Simulation summary

| Compound | System | Functional | Remark | Result |
|---|---|---|---|---|
| amorphous InGaZnO4 (cooled at 3 K/ps) | In atom (with a share of the trapped electrons; neighbours O at 2.14, 2.31 and 2.35 Å; nearest metal Zn at 2.77 Å; 2.56 Å from the defect) at interstitial H (charge -1; as a hydroxyl; nearest metals Ga at 2.4 Å, In at 2.6 Å, Ga at 2.7 Å, Ga at 2.9 Å and Zn at 3.1 Å) | r²SCAN | such values missed their lab check, which had only other elements; a learned potential made the glass; metals trap two of the electrons, and in HSE06 such forms are almost never as stable as charge +1 | ¹¹⁵In quadrupole coupling C_Q (eQV_zz/h) -283 MHz; EFG asymmetry parameter η 0.65 |
| amorphous In-Ga-Zn oxide (In:Ga:Zn = 2:1:1) | In atom (bonded to 6 O; 3.93 Å from the defect) at interstitial H (charge +1; as a hydroxyl; nearest metals In at 2.6 Å, In at 2.7 Å, In at 2.7 Å, Zn at 2.8 Å and Ga at 3.2 Å) | LAK on r2SCAN geometries | such values missed their lab check, which had only other elements; a learned potential made the glass | ¹¹⁵In quadrupole coupling C_Q (eQV_zz/h) 198 MHz |
| amorphous phase of In-Ga-Zn-O with 3:1:2 cation stoichiometry | In atom (bonded to 5 O; to 4 O without the defect; 2.48 Å from the defect) at interstitial H (charge -1; as a hydroxyl; nearest metals In at 2.4 Å, In at 2.5 Å, Ga at 2.6 Å, Zn at 2.7 Å and Zn at 2.8 Å) | HSE06 on r2SCAN geometries | such values missed their lab check, which had only other elements; a learned potential made the glass; metals trap two of the electrons, and in HSE06 such forms are almost never as stable as charge +1 | ¹¹⁵In quadrupole coupling C_Q (eQV_zz/h) 342 MHz |
| a-In-Zn-O (cation ratio In:Zn = 1:2) | In atom (bonded to 4 O and 1 H; to 5 O without the defect; 1.92 Å from the defect) at an O vacancy holding one H (charge +1; as H on metal; the missing O was bonded to 1 In and 2 Zn; nearest metals Zn at 1.9 Å, In at 2.0 Å, Zn at 2.0 Å, In at 3.2 Å and Zn at 3.3 Å) | HSE06 on r2SCAN geometries | such values missed their lab check, which had only other elements; a learned potential made the glass | ¹¹⁵In quadrupole coupling C_Q (eQV_zz/h) 186 MHz |
| amorphous phase of In-Ga-Zn-O with 1:3:2 cation stoichiometry | In atom (bonded to 6 O; to 5 O without the defect; 2.92 Å from the defect) at interstitial H (charge +1; as a hydroxyl; nearest metals Ga at 2.3 Å, Zn at 2.7 Å, In at 2.7 Å, Ga at 2.9 Å and In at 2.9 Å) | r²SCAN | such values missed their lab check, which had only other elements; a learned potential made the glass | ¹¹⁵In quadrupole coupling C_Q (eQV_zz/h) 263 MHz; EFG asymmetry parameter η 0.45 |
| amorphous phase of In-Ga-Zn-O with 10:1:1 cation stoichiometry | In atom (bonded to 5 O; to 6 O without the defect; 2.84 Å from the defect) at an O vacancy holding one H (charge +1; as H on metal; the missing O was bonded to 3 In and 1 Zn; nearest metals In at 2.1 Å, In at 2.2 Å, Zn at 2.4 Å, In at 2.8 Å and In at 3.4 Å) | LAK on r2SCAN geometries | such values missed their lab check, which had only other elements; a learned potential made the glass | ¹¹⁵In quadrupole coupling C_Q (eQV_zz/h) -317 MHz |
| amorphous In-Ga-Zn oxide (In:Ga:Zn = 1:2:1) | In atom (bonded to 5 O and 1 H; to 5 O without the defect; 1.84 Å from the defect) at an O vacancy holding one H (charge +1; as H on metal; the missing O was bonded to 1 In and 2 Ga; nearest metals Ga at 1.8 Å, In at 1.9 Å, Ga at 2.2 Å, Ga at 3.6 Å and Ga at 3.7 Å) | r²SCAN | such values missed their lab check, which had only other elements; a learned potential made the glass; includes a lasting rearrangement of the glass | ¹¹⁵In quadrupole coupling C_Q (eQV_zz/h) -208 MHz; EFG asymmetry parameter η 0.24 |
| amorphous In-Zn oxide (In:Zn = 1:1) | In atom (bonded to 5 O; to 6 O without the defect; 2.20 Å from the defect) at an O vacancy (charge 0; the missing O was bonded to 2 In and 1 Zn; nearest metals In at 1.7 Å, Zn at 2.0 Å, In at 2.2 Å, In at 3.1 Å and Zn at 3.8 Å) | HSE06 on r2SCAN geometries | such values missed their lab check, which had only other elements; a learned potential made the glass | ¹¹⁵In quadrupole coupling C_Q (eQV_zz/h) 272 MHz |
| a-In-Ga-O (cation ratio In:Ga = 1:1) | In atom (bonded to 5 O at 2.06 to 2.43 Å), quenched structure 4, no defects | LAK on r2SCAN geometries | such values missed their lab check, which had only other elements; a learned potential made the glass | ¹¹⁵In quadrupole coupling C_Q (eQV_zz/h) -165 MHz |
| a-In-Zn-O (cation ratio In:Zn = 1:5) | In atom (bonded to 5 O; 3.76 Å from the defect) at an O vacancy holding one H (charge -1; as H on metal; the missing O was bonded to 4 Zn; nearest metals Zn at 1.8 Å, Zn at 1.9 Å, Zn at 2.4 Å, Zn at 2.6 Å and Zn at 3.2 Å) | HSE06 on r2SCAN geometries | such values missed their lab check, which had only other elements; a learned potential made the glass; it may ionize in a larger cell; metals trap two of the electrons, and in HSE06 such forms are almost never as stable as charge +1 | ¹¹⁵In quadrupole coupling C_Q (eQV_zz/h) -116 MHz |
| amorphous phase of In-Ga-Zn-O with 3:1:1 cation stoichiometry | In atom (bonded to 5 O; 3.92 Å from the defect) at interstitial H (charge -1; as H on metal; nearest metals In at 1.9 Å, In at 2.1 Å, In at 2.9 Å, In at 3.2 Å and In at 3.7 Å) | LAK on r2SCAN geometries | such values missed their lab check, which had only other elements; a learned potential made the glass; usually not the lowest form at this charge; includes a lasting rearrangement of the glass | ¹¹⁵In quadrupole coupling C_Q (eQV_zz/h) -164 MHz |
| amorphous phase of In-Ga-Zn-O with 1:1:2 cation stoichiometry | In atom (bonded to 5 O; to 6 O without the defect; 2.47 Å from the defect) at interstitial H (charge +1; as a hydroxyl; nearest metals In at 2.5 Å, In at 2.6 Å, Zn at 2.7 Å, In at 2.8 Å and Zn at 2.8 Å) | r²SCAN | such values missed their lab check, which had only other elements; a learned potential made the glass; the sign means little, as η is near 1 | ¹¹⁵In quadrupole coupling C_Q (eQV_zz/h) 334 MHz; EFG asymmetry parameter η 0.99 |
| amorphous phase of In-Ga-Zn-O with 2:1:2 cation stoichiometry | In atom (bonded to 5 O at 2.10 to 2.25 Å), quenched structure 1, no defects | LAK on r2SCAN geometries | such values missed their lab check, which had only other elements; a learned potential made the glass | ¹¹⁵In quadrupole coupling C_Q (eQV_zz/h) 189 MHz |
| amorphous In-Ga-Zn oxide (In:Ga:Zn = 5:1:6) | In atom (bonded to 5 O; 2.55 Å from the defect) at interstitial H (charge -1; as a hydroxyl; nearest metals Zn at 2.4 Å, Zn at 2.5 Å, In at 2.6 Å, In at 2.6 Å and In at 3.1 Å) | HSE06 on r2SCAN geometries | such values missed their lab check, which had only other elements; a learned potential made the glass; it may ionize in a larger cell; metals trap two of the electrons, and in HSE06 such forms are almost never as stable as charge +1; includes a lasting rearrangement of the glass | ¹¹⁵In quadrupole coupling C_Q (eQV_zz/h) -104 MHz |
| amorphous form of In2O3 | In atom (bonded to 6 O; 2.62 Å from the defect) at interstitial H (charge +1; as a hydroxyl; nearest metals In at 2.6 Å, In at 2.6 Å, In at 2.8 Å, In at 2.8 Å and In at 3.5 Å) | LAK on r2SCAN geometries | such values missed their lab check, which had only other elements; a learned potential made the glass; the sign means little, as η is near 1 | ¹¹⁵In quadrupole coupling C_Q (eQV_zz/h) 126 MHz |
| amorphous phase of In-Ga-Zn-O with 2:1:3 cation stoichiometry | In atom (neighbours O at 2.10, 2.12, 2.16, 2.26 and 2.31 Å; nearest metal Ga at 3.10 Å; 2.56 Å from the defect) at interstitial H (charge +1; as a hydroxyl; nearest metals Ga at 2.4 Å, In at 2.6 Å, In at 2.7 Å, In at 2.8 Å and In at 3.1 Å) | r²SCAN | such values missed their lab check, which had only other elements; a learned potential made the glass | ¹¹⁵In quadrupole coupling C_Q (eQV_zz/h) 290 MHz; EFG asymmetry parameter η 0.71 |
| amorphous In-Ga-Zn oxide (In:Ga:Zn = 2:3:1) | In atom (bonded to 5 O; 3.92 Å from the defect) at an O vacancy holding two H (charge 0; as two H on metals; the missing O was bonded to 2 In, 1 Ga and 1 Zn; nearest metals In at 1.8 Å, Ga at 2.1 Å, Zn at 2.4 Å, In at 2.4 Å and In at 3.4 Å) | HSE06 on r2SCAN geometries | such values missed their lab check, which had only other elements; a learned potential made the glass; the sign means little, as η is near 1 | ¹¹⁵In quadrupole coupling C_Q (eQV_zz/h) 138 MHz |
| a-In-Ga-O (cation ratio In:Ga = 3:1) | In atom (bonded to 4 O at 1.98 to 2.12 Å), quenched structure 2, no defects | r2SCAN with semicore states | such values missed their lab check, which had only other elements; a learned potential made the glass | ¹¹⁵In quadrupole coupling C_Q (eQV_zz/h) -348 MHz |
| amorphous In-Ga-Zn oxide (In:Ga:Zn = 5:1:3) | In atom (bonded to 5 O and 1 H; to 6 O without the defect; 2.30 Å from the defect) at an O vacancy holding one H (charge +1; as H on metal; the missing O was bonded to 2 In, 1 Ga and 1 Zn; nearest metals Ga at 2.0 Å, In at 2.3 Å, In at 2.5 Å, Zn at 2.5 Å and In at 3.4 Å) | HSE06 on r2SCAN geometries | such values missed their lab check, which had only other elements; a learned potential made the glass; the sign means little, as η is near 1 | ¹¹⁵In quadrupole coupling C_Q (eQV_zz/h) -214 MHz |
| a-In-Zn-O (cation ratio In:Zn = 2:1) | In atom (with a share of the trapped electrons; neighbours O at 2.09, 2.11 and 2.18 Å; nearest metal In at 3.06 Å; 2.81 Å from the defect) at interstitial H (charge -1; as a hydroxyl; nearest metals Zn at 2.5 Å, Zn at 2.6 Å, In at 2.6 Å, In at 2.6 Å and In at 2.8 Å) | LAK on r2SCAN geometries | such values missed their lab check, which had only other elements; a learned potential made the glass; it may ionize in a larger cell; metals trap two of the electrons, and in HSE06 such forms are almost never as stable as charge +1; includes a lasting rearrangement of the glass | ¹¹⁵In quadrupole coupling C_Q (eQV_zz/h) 176 MHz; EFG asymmetry parameter η 0.67 |
| amorphous In-Ga-Zn oxide (In:Ga:Zn = 4:2:3) | In atom (bonded to 6 O; 2.67 Å from the defect) at interstitial H (charge +1; as a hydroxyl; nearest metals In at 2.7 Å, Ga at 2.7 Å, In at 2.8 Å, In at 2.8 Å and Ga at 3.2 Å) | LAK on r2SCAN geometries | such values missed their lab check, which had only other elements; a learned potential made the glass | ¹¹⁵In quadrupole coupling C_Q (eQV_zz/h) 114 MHz |
| amorphous phase of In-Ga-Zn-O with 2:2:1 cation stoichiometry | In atom (bonded to 6 O; 2.68 Å from the defect) at interstitial H (charge +1; as a hydroxyl; nearest metals In at 2.6 Å, Ga at 2.6 Å, In at 2.7 Å, Ga at 2.7 Å and Ga at 3.0 Å) | HSE06 on r2SCAN geometries | such values missed their lab check, which had only other elements; a learned potential made the glass; the sign means little, as η is near 1 | ¹¹⁵In quadrupole coupling C_Q (eQV_zz/h) -166 MHz |